{"compound": "Rh₃Ni₂Pt₂", "space_group": "Cmcm", "method": "DFT (r2SCAN)", "magnetic moment [μB/atom]": 0.7}
{"compound": "TiMo₃", "space_group": "Fm3̄m", "method": "EAM (force field)", "energy of mixing from Mo and Ti in the Im-3m structure [meV/atom]": 11.49}
{"compound": "Sc5Ti3N8", "space_group": "R-3m", "method": "MACE-MPA-0 (machine-learned potential)", "bulk modulus [GPa]": 225}
{"compound": "ThCr2Si2-type BaRu₂As₂", "system": "point defect V_Ru×, 25-atom cell", "method": "DFT (r2SCAN)", "mean outward shift of the defect site's first shell of neighbours [Å]": -0.108, "largest shift of a host atom [Å]": 0.117}
{"compound": "NiRhF₆", "space_group": "R3̄", "method": "DFT (PBEsol)", "density of states within about 0.4 eV of the Fermi level [states/eV per atom]": 0.729, "spin polarisation near the Fermi level [%]": -39.62, "largest spin moment on one atom [μB]": 1.744}
{"compound": "PuOI", "space_group": "P4/nmm", "method": "HSE12s", "magnetic moment [μB/atom]": 1.7}
{"compound": "SrO₂", "space_group": "C2/c", "system": "(0 1 0)-oriented surface, 5.7 Å film", "method": "HISS", "electron affinity [eV]": 1.0}
{"compound": "Sc2AgGa2", "space_group": "C2/m", "system": "(010) surface, 4.2 Å film", "method": "DFT-LDA", "work function [eV]": 4.1}
{"compound": "AgTl₃Te₂", "space_group": "P2₁/c", "system": "(1 0 0)-oriented surface, 9.9 Å film", "method": "sX-LDA", "calculated band gap [eV]": 0.9}
{"compound": "LaScBi₂O₆", "space_group": "R3", "system": "point defect N_O (site 2 of 2), 1 in 24", "method": "DFT (PBEsol)", "calculated gap between filled and empty levels [eV]": 0.342}
{"compound": "ScBi₂S₄Cl", "space_group": "C2/m", "system": "(0 1 0)-oriented surface, 3.9 Å film", "method": "vdW-DF-cx", "electron affinity [eV]": 4.2}
{"compound": "SrCa₄Ag₂", "space_group": "P2₁/m", "method": "DFT-LDA", "density of states within about 0.4 eV of the Fermi level [states/eV per atom]": 0.873}